{"compound": "gadolinium pyrosilicate", "space_group": "No. 12", "system": "under biaxial strain of +1.5% in the (100) plane", "method": "HSE06", "calculated electronic band gap [eV]": 6.27}
{"compound": "Sn₂Ge₃S₂Se₃", "space_group": "No. 160", "system": "-0.75% strain applied along the [0001] axis", "method": "r2SCAN+rVV10", "average volume per atom [A^3/atom]": 23.5}